Calculated properties

Compound & Space group & System & Functional & Remark & Result \\
\hline
an adatom of K on free-standing monolayer GaSe & - & - & r2SCAN+rVV10 & depends on the cell's size; not checked against measurements & binding energy of the free neutral atom to the sheet (positive if bound) 1.19 eV \\
nitrogen dangling bond with two Si neighbours and one Ga neighbour plus an added H atom, near the interface of Si$_3$N$_4$ grown on the polar faces of Al$_{0.25}$Ga$_{0.75}$N & - & 1.4 Å into the amorphous Si3N4 from interface 1, the metal face, (0001), of Al0.25Ga0.75N against Si3N4 & HSE06 hybrid DFT & one site in one model; the defect moves or rebonds away from this site & net spin moment (charge state +1) 1 μB; largest Hirshfeld spin of one atom, on N (charge state +1) 0.62 μB \\
W (tungsten) & Im$\bar{3}$m, No. 229 & [0$\bar{1}$1] step (for a miscut toward (100)) on the (211) surface, unreconstructed, one layer high, from the vicinal (311) surface with terraces 7.3 Å wide & DFT (PBEsol) & the same calculation in r2SCAN+rVV10 missed its lab check; depends on the convention for the terraces' area, here their perpendicular projection & step formation energy per period 626 meV; step formation energy per length 140.2 meV/Å \\
Rh(CH$_2$CHCH$_2$)$_3$ + CH$_3$SH → Rh(CH$_2$CHCH$_2$)$_2$(CH$_3$S) + CH$_3$CHCH$_2$ (gas-phase protonolysis) & - & - & ωB97X-D3(BJ) & - & activation entropy at 298 K and 1 bar (from separated reactants, singlet path) -183.0 J/(mol K); zero-point contribution to the activation enthalpy (from separated reactants, singlet path) -1.6 kJ/mol \\